Calculated properties

- Cs₂MgGeO₄ (Pc): DFT (r2SCAN) mean Bader charge (Cs) 0.84 e, mean Bader charge (Mg) 1.75 e, mean Bader charge (Ge) 2.44 e, mean Bader charge (O) -1.47 e
- Sc₈Ru₂Zn (Imm2): DFT (r2SCAN) mean Bader charge (Sc) 1.25 e, mean Bader charge (Ru) -3.66 e, mean Bader charge (Zn) -2.69 e
- Sr₂RhZn (Amm2): DFT (r2SCAN) mean Bader charge (Sr) 1.25 e, mean Bader charge (Rh) -1.71 e, mean Bader charge (Zn) -0.78 e
- Na₄Al₃Si₃O₁₂Br (P4̄3n): DFT (r2SCAN) mean Bader charge (Na) 0.89 e, mean Bader charge (Al) 2.58 e, mean Bader charge (Si) 3.34 e, mean Bader charge (O) -1.70 e, mean Bader charge (Br) -0.86 e